DFT results

pristine Ru(0001), full inhibitor layer of butyltrihydroxysilane (bound by Si(nBu)(OH)3 → SiC4H11O3* + ½ H2), inhibitor coverage 5.1 nm⁻² (molecules), 1.57 nm² cell | optB88-vdW//r2SCAN+rVV10 (remark: r2SCAN+rVV10 missed its lab check on layers' densities and losses) | mean ΔE_rxn per molecule -2.10 eV | reaction energy for returning the most weakly bound molecule to the layer -2.15 eV
amorphous SiO2 with 4.1×10¹⁴ OH/cm², full inhibitor layer of phenol (bound by phenol + OH* → C6H5O* + H2O), inhibitor coverage 4.1 nm⁻² (molecules), 1.45 nm² cell | rev-vdW-DF2//r2SCAN+rVV10 (remark: r2SCAN+rVV10 missed its lab check on layers' densities and losses; one patch of a glass that a learned potential made; the slab has a lower form; this layer may not form) | mean ΔE_rxn per molecule -0.07 eV | reaction energy for returning the most weakly bound molecule to the layer 0.26 eV
amorphous HfO2 with 6.7×10¹⁴ OH/cm², full inhibitor layer of HCOOH (bound by HCOOH + OH* → CHO2* + H2O), inhibitor coverage 6.7 nm⁻² (molecules), 1.19 nm² cell | HSE06-D3(BJ)//r2SCAN+rVV10 (remark: r2SCAN+rVV10 missed its lab check on layers' densities and losses; one patch of a glass that a learned potential made) | mean ΔE_rxn per molecule -0.34 eV | reaction energy for returning the most weakly bound molecule to the layer 0.33 eV
amorphous Ta2O5 with 4.7×10¹⁴ OH/cm², full inhibitor layer of butanethiol (bound by BuSH + OH* → C4H9S* + H2O), inhibitor coverage 3.1 nm⁻² (molecules), 1.27 nm² cell | optB88-vdW//r2SCAN+rVV10 (remark: r2SCAN+rVV10 missed its lab check on layers' densities and losses; one patch of a glass that a learned potential made; the full layer is unfavourable at 200 °C and 100 Pa; the slab has a lower form) | mean ΔE_rxn per molecule -0.18 eV | reaction energy for returning the most weakly bound molecule to the layer -0.31 eV
pristine W(110), full inhibitor layer of imidazole (bound by imidazole → C3H3N2* + ½ H2), inhibitor coverage 6.1 nm⁻² (molecules), 1.48 nm² cell | r2SCAN+rVV10 (remark: this method missed its lab check on layers' densities and losses) | mean ΔE_rxn per molecule -1.79 eV | reaction energy for returning the most weakly bound molecule to the layer -1.47 eV
pristine Mo(110), full inhibitor layer of trimethoxy(phenyl)silane (bound by SiPh(OMe)3 → SiC9H13O3* + ½ H2), inhibitor coverage 1.3 nm⁻² (molecules), 1.54 nm² cell | optB88-vdW//r2SCAN+rVV10 (remark: r2SCAN+rVV10 missed its lab check on layers' densities and losses) | mean ΔE_rxn per molecule -3.48 eV | reaction energy for returning the most weakly bound molecule to the layer -3.36 eV
amorphous Si3N4 with 4.3 NH2 and 4.3 NH per nm², full inhibitor layer of (3-aminopropyl)triethoxysilane (bound by APTES → SiC9H22NO3* + H*, opening a bond of the surface), 1.16 nm² cell, 1.7 molecules per nm² | optB88-vdW//r2SCAN+rVV10 (remark: r2SCAN+rVV10 missed its lab check on layers' densities and losses; one patch of a glass that a learned potential made; sensitive to the site; the slab has a lower form; this layer may not form) | mean ΔE_rxn per molecule -1.88 eV | reaction energy for returning the most weakly bound molecule to the layer -2.22 eV
bare (100) face of TiN, full inhibitor layer of dichlorodimethylsilane (bound by SiMe2Cl2 → SiC2H6Cl* + Cl*), inhibitor coverage 1.7 nm⁻² (molecules), 1.78 nm² cell | r2SCAN+rVV10 (remark: this method missed its lab check on layers' densities and losses; its electronic state is in doubt) | mean ΔE_rxn per molecule -1.72 eV | reaction energy for returning the most weakly bound molecule to the layer -1.69 eV